Computed values

## CoCu3 [I4/mmm]
DFT (LDA) results
remark: without LO-TO splitting
highest zone-center phonon: 288 cm⁻¹

## Ta4TiVFe2 [P4/mmm]
MACE-MPA-0 (machine-learned potential) results
remark: without LO-TO splitting
highest zone-center phonon: 253 cm⁻¹

## NiLa4O8 [Cmmm, #65]
PBE0 results
calculated smallest direct gap: 2.825 eV

## Sc3RhCo2 [I4/mmm], I4/mmm order with 56% unlike pairs
DFT-r2SCAN results
remark: doubtful: it includes the strain energy of another functional's geometry
formation energy: -0.6 eV per atom

## Ta5Zr3N8 [Amm2, #38], in the unit cell of Ta5Nb3N8
MACE-MPA-0 (machine-learned potential) results
bulk modulus: 363 GPa

## TiCoCu2Se4 [I-42m, #121]
vdW-DF-cx results
magnetic moment: 0.4 μB per atom

## Na3MoO4 [I-42m]
TM results
electron effective mass: 1.56 electron masses

## Hg3Cd5S8 [P3m1, #156], -0.8% isotropic strain within the (11-20) plane
DFT-r2SCAN results
calculated smallest direct gap: 0.636 eV

## Sn2SiPTe2 [P-4m2, #115]
HSEsol results
density of states within about 0.2 eV of the Fermi level: 0.449 states/eV per atom

## TiAlLaO5 [C2/c, #15]
DFT-r2SCAN results
remark: doubtful
electron effective mass: 3.75 electron masses

## Hg2Mg3S5 [I-4m2, #119], in the unit cell of Mg3Hg2Se5
DFT-r2SCAN results
elastic Debye temperature: 249.7 K

## Li3KH4Se4 [P2, #3]
DFT-r2SCAN results
formation energy: -0.7 eV per atom